Simulation summary

formula & case & method & d$_{NN}$(Au–Si) at q = +1 [Å] & d$_{NN}$(Au–Si) at q = 0 [Å] & d$_{NN}$(Au–Si) at q = -1 [Å] \\
\hline
B20 ruthenium monosilicide & Au at an interstitial site ($\mathrm{Au_{i}}$) & HSE & 2.21 & 2.21 & 2.21 \\